Calculations on Ca3 Na1 O6 Ru1 [R-3c] with r²SCAN yield an average volume per atom of 12.4 Å3/atom. Calculations on Ba2 P2 Se6 [P2$_1$/c] with HSE yield a calculated band gap of 3.17 eV. With HSE06+D3, we obtain for B2S2O9 [C2] a calculated band gap of 9.26 eV. Calculations on Li8 O6 Pd1 [R-3] with r²SCAN yield an average volume per atom of 8.3 Å3/atom. Calculations on Ag1 Sc2 Tl1 [Fm-3m] with r2SCAN+rVV10 yield an E$_f$ of -0.35 eV atom⁻¹. Calculations on N2 Y1 Zr1 [R-3m] (spin-orbit: if heavy) with r2SCAN with the coupling to phonons yield a γ (r2SCAN, with SOC correction if any) of 3.20 mJ/(mol K²). With r2SCAN+rVV10, we obtain for Zr2(PO4)2(SO4) [Pc] an average volume per atom of 14.4 Å3/atom. Calculations on Ag2 Be1 Si1 Te4 [I-4] with r2SCAN+rVV10 yield a lattice thermal conductivity along the a axis at 300 K from the Boltzmann transport equation with r2SCAN of 1.59 W/mK, a b-axis lattice thermal conductivity at 300 K from the Boltzmann transport equation with r2SCAN of 1.59 W/mK, a κ$_{ph}$ ∥ c (300 K, BTE, r2SCAN) of 1.32 W/mK, a κ-weighted median phonon MFP (r2SCAN, BTE, 300 K) of 40.3 nm, an isotopically pure average lattice thermal conductivity at 300 K (r2SCAN, BTE) of 1.51 W/mK and a four-phonon scattering rate of heat-carrying phonons normalized to their total rate at 300 K (Boltzmann equation, r2SCAN functional) of 23.0 %.